TM predicts that O substituting for N (next to 3 In, 1 Sc and 2 Y) in YScInN3 [P2/m] (1 in 12) has a theoretical largest gap near E_F of 1.182 eV and a theoretical HOMO-LUMO gap of 0.000 eV.
optPBE-vdW predicts that a neutral S vacancy (site 1 of 3) in Zn8S3Se5 [R3m] (48-atom cell) has a theoretical largest gap near E_F of 1.334 eV and a theoretical HOMO-LUMO gap of 1.334 eV.
rev-vdW-DF2 gives Au substituting for Pb (site 1 of 4) in Pb4Sn3S6Se [Cm] (1 in 12) a theoretical largest gap near E_F of 0.261 eV and a theoretical HOMO-LUMO gap of 0.000 eV.
HSE gives orthorhombic LaTa3O9 [No. 62] a theoretical largest gap near E_F of 4.265 eV and a theoretical HOMO-LUMO gap of 4.265 eV. As measured, LaTa3O9 (perovskite) has a band gap of 3.87 eV.
r²SCAN gives Sc at the In position (ScIn) in tetragonal InAl2BN4 [No. 111] (on 1 of 8 sublattice sites) a theoretical largest gap near E_F of 2.631 eV and a theoretical HOMO-LUMO gap of 2.631 eV.
r2SCAN0 gives La at the Bi position (LaBi) in cubic Cs2LiBiCl6 [No. 225] (on 1 of 4 sublattice sites) a theoretical largest gap near E_F of 5.667 eV and a theoretical HOMO-LUMO gap of 5.667 eV.
r2SCAN0 predicts that cubic Sr2ZrGeO6 [No. 225] has a theoretical largest gap near E_F of 7.150 eV and a theoretical HOMO-LUMO gap of 7.150 eV.
HSE gives Lu at the Ba position (LuBa) (site 1 of 2) in monoclinic Ba2ZnO3 [No. 15] (on 1 of 8 sublattice sites) (remark: doubtful: the k-mesh, or the interpolation on it, may be too coarse) a theoretical largest gap near E_F of 3.580 eV.
HSE predicts that P at the C position (PC) in tetragonal PtZnC4N4 [No. 132] (on 1 of 16 sublattice sites) has a theoretical largest gap near E_F of 3.297 eV, a theoretical HOMO-LUMO gap of 1.459 eV, a total spin moment m_s of the cell of 1 Bohr magnetons and a maximum atom-resolved spin moment of 0.204 Bohr magnetons.
LDA gives neutral Li in an interstitial position (Li_i) in monoclinic YCuSe2 [No. 14] (32-atom simulation cell) a theoretical largest gap near E_F of 0.808 eV and a theoretical HOMO-LUMO gap of 0.000 eV.
HSE gives monoclinic ScBi2S4Cl [No. 12] a theoretical largest gap near E_F of 2.650 eV and a theoretical HOMO-LUMO gap of 2.650 eV.
r²SCAN predicts that Si at the Al position (SiAl) in monoclinic In2AlAs3 [No. 4] (on 1 of 4 sublattice sites) has a theoretical largest gap near E_F of 0.540 eV and a theoretical HOMO-LUMO gap of 0.000 eV.
HISS gives As at the Sb position (AsSb) (site 1 of 3) in triclinic In2Al2PSb3 [No. 1] (on 1 of 12 sublattice sites) a theoretical largest gap near E_F of 1.147 eV and a theoretical HOMO-LUMO gap of 1.147 eV.
r²SCAN predicts that Au at the Ag position (AuAg) in cubic silver tetracyanoborate [No. 215] (on 1 of 4 sublattice sites) has a theoretical largest gap near E_F of 3.776 eV and a theoretical HOMO-LUMO gap of 3.776 eV.
HSE12 gives Ga at the C position (GaC) (site 1 of 2) in monoclinic Y2C3N6 [No. 12] (on 1 of 9 sublattice sites) a theoretical largest gap near E_F of 2.978 eV, a theoretical HOMO-LUMO gap of 1.138 eV, a total spin moment m_s of the cell of 1 Bohr magnetons and a maximum atom-resolved spin moment of 0.343 Bohr magnetons.
DD-r2SCANH predicts that a neutral missing F atom (VF) (5-fold site) in trigonal Rb3NaBe2F8 [No. 164] (28-atom simulation cell) has a theoretical largest gap near E_F of 7.153 eV, a theoretical HOMO-LUMO gap of 3.531 eV, a total spin moment m_s of the cell of 1 Bohr magnetons and a maximum atom-resolved spin moment of 0.049 Bohr magnetons.